Calculated properties

PBE+D3(BJ) gives monoclinic ordered BiBr1.5I1.5 (space group Cm, No. 8) an electron effective mass of 0.45 m_e. MACE-MPA-0 (machine-learned potential) predicts that tetragonal NbO6ScSr2 (space group P4/mmm, No. 123) has a volume of 14 Å³/atom. GGA-PBE gives the (001) columbite-type tin(IV) oxide surface (film thickness 7.9 Å) an electron affinity of 6.7 eV. When SnO2 (phase not stated) is measured, the electron affinity is 4.3 eV (conduction band minimum relative to vacuum). GGA-PBE predicts that the Sn_Sb defect in CuAl2-type chromium diantimonide (1 out of 16) has a lattice constant a of 6.531 Å, a lattice constant c of 5.732 Å, a mean distance from the doped site to its 5 nearest neighbours of 2.888 Å and a change in volume per atom of -0.484 %. GGA-PBE predicts that the C_N defect in wurtzite aluminium nitride (space group P6_3mc, No. 186) (1 out of 18) has a substitution energy of 4.7 eV. HSE gives monoclinic CrP2Se8V (space group C2, No. 5) a magnetic moment of 0.4 μB/atom. GGA-PBEsol gives the (001) orthorhombic TaW2 surface (space group Fmmm, No. 69) (film thickness 6.8 Å) (remark: doubtful: it includes the strain energy of another functional's geometry) a surface energy of 3.6 J/m2. HSEsol predicts that tetragonal LiNPb (space group P4_2/mmc, No. 131) has a calculated band gap of 0.0 eV.